Computed values

Calculations on gaseous TaMe (name: methyltantalum) with CCSD(T)//ωB97X-D3(BJ) (remark: not checked against measurements) yield a VIE of 7.00 eV, an ionization energy (adiabatic) of 6.99 eV, a vertical first electron affinity of 0.54 eV, an adiabatic electron affinity (AEA) of 0.63 eV and an anion vertical detachment energy of 0.68 eV.

With ωB97M-V//ωB97X-D3(BJ), we obtain for gaseous NbO(OMe)3 (name: trimethoxooxoniobium) (remark: not checked against measurements) a VIE of 10.29 eV, an ionization energy (adiabatic) of 9.50 eV, an adiabatic electron affinity (AEA) of 0.07 eV and an anion vertical detachment energy of 1.22 eV.

Calculations on gaseous GeMe3(OH) (name: hydroxytrimethylgermane) with B2GP-PLYP-D3(BJ)//ωB97X-D3(BJ) (remark: not checked against measurements) yield a VIE of 10.06 eV and an ionization energy (adiabatic) of 9.13 eV.

Calculations on gaseous Sb(SH)3 (name: tris(sulfanyl)antimony) with B2GP-PLYP-D3(BJ)//ωB97X-D3(BJ) (remark: not checked against measurements) yield a VIE of 9.04 eV, an ionization energy (adiabatic) of 8.63 eV, a vertical first electron affinity of 0.07 eV, an adiabatic electron affinity (AEA) of 1.13 eV and an anion vertical detachment energy of 2.61 eV.

With r2SCAN-D4//ωB97X-D3(BJ), we obtain for gaseous PbOF (name: fluorooxolead) (remark: not checked against measurements) a VIE of 10.48 eV, a vertical first electron affinity of 2.45 eV, an adiabatic electron affinity (AEA) of 2.75 eV and an anion vertical detachment energy of 3.09 eV.

With ωB97M-V//ωB97X-D3(BJ), we obtain for gaseous GeHBr (name: bromogermylene) a VIE of 9.45 eV.

Calculations on gaseous Zr(NH2)(NMe2) (name: amido(dimethylamido)zirconium) with r2SCAN-D4//ωB97X-D3(BJ) (remark: not checked against measurements; a ground state's spin is unsure; not a one-electron transition, so may not be a spectrum's first strong band) yield a VIE of 5.80 eV.

With PBE0-D3(BJ)//ωB97X-D3(BJ), we obtain for gaseous InMe(Me-amd) (name: (N,N'-dimethylacetamidinato)(methyl)indium) (remark: not checked against measurements) a VIE of 6.45 eV, an ionization energy (adiabatic) of 5.39 eV, a vertical first electron affinity of 0.59 eV, an adiabatic electron affinity (AEA) of 1.14 eV and an anion vertical detachment energy of 1.47 eV.